DFT results

Crystal; Space group; Case; Method; Remark; Result
hexagonal close-packed ruthenium; -; -; r²SCAN; not checked against measurements; "Ru s-orbital share of the PDOS at E_F 4 %; percentage Ru p character of the projected density of states at the Fermi level 3 %; Ru-d fraction of the projected DOS at the Fermi energy 93 %"
Cs₇O; P6̄m2; r2SCAN structure; r2SCAN with spin–orbit coupling; -; "product of bulk resistivity and electron mean free path for current along a, with constant mean free path 68.5 ×10⁻¹⁶ Ω m²; c-axis ρ₀λ figure of merit in the constant-mean-free-path approximation 68.6 ×10⁻¹⁶ Ω m²; resistivity-mean free path product ρλ in the constant-λ approximation (from the orientationally averaged conductivity) 68.5 ×10⁻¹⁶ Ω m²"
amorphous Ta2O5; -; reaction Ta-O + H2O → Ta-OH + H-O of one molecule with one Ta-O bond, at one 1.85 Å bond picked for a low transition state, with the attacked Ta bonded to 5 O, and the leaving O to 2 Ta at an angle of 134° to the bond, in the product; r2SCAN+rVV10; "a learned potential made the glass; other bonds change too; the attacked bond doesn't fully break"; "attacked-Ta Bader charge 2.96 e; partial charge (Bader) on the leaving O -1.26 e; partial charge (Bader) on the molecule's O -1.31 e; Bader effective charge of the H atom that undergoes transfer 0.65 e"
unsupported 6-cation-layer HfO₂ (001) slab cleaved from the monoclinic P21/c phase; -; with 3 H2O taken up on each face per 26 Å² cell; r2SCAN+rVV10; not checked against measurements; "⟨d_bond⟩ in cation layer 1 from the surface (both faces averaged) 2.125 Å; ⟨d_bond⟩ in cation layer 2 from the surface (both faces averaged) 2.124 Å; ⟨d_bond⟩ in cation layer 3 from the surface (both faces averaged) 2.125 Å"
zinc blende gallium phosphide; F4̄3m; Ga-site Na; HSE06; -; "(-2/-1) thermodynamic transition level above the valence band edge 0.83 eV; (-2/-1) thermodynamic transition level below the conduction band edge 1.43 eV"
diamond cubic Si; Fd-3m; S on Si's site next to interstitial Cl, charge +1, atom: S with 6 Si at 2.30 to 2.96 Å and 1 Cl at 2.63 Å, part of the defect; r2SCAN ΔSCF; "such values missed their lab check, which had only other elements; one k-point can split like atoms by about 0.3 eV; less sure, as charge may have moved towards the hole"; "S 2p BE shift referenced to the sulfur-on-silicon defect with charge 0 0.06 eV; S 2p XPS shift due to final-state effects (referenced to sulfur substituting for silicon in the 0 charge state) 0.21 eV"
SiO₂(101) (α-cristobalite, 4.9 F/nm²); -; "etch step (*O)2SiF2 + CH3F(g) → (*O)SiF3 + *OCH3 (CH3F breaking the Si-O back bond; once the site has reacted with 1 HF), 1.63 nm² cell"; rev-vdW-DF2//r2SCAN+rVV10; not checked against measurements; "ΔE_ads prior to reaction (< 0 when bound) -0.24 eV; reaction energy from separated reactants to product -0.29 eV; ΔE_rxn (separated reactants → product, best site found) -0.41 eV"
TaAs (tantalum arsenide); I4₁md; freestanding 1.72 nm thick membrane with (100) surface orientation, made, 10 atomic layers, 300 K, current along [010]; PBEsol on rescaled r2SCAN geometries; not checked against measurements; "ballistic conductance divided by width (G_b/W) 3.04 G₀/nm; area-normalized ballistic conductance 0.137 ×10¹⁵ S/m²; ballistic conductance per unit area relative to bulk 3.39; σ/σ_bulk (same constant τ) 1.72"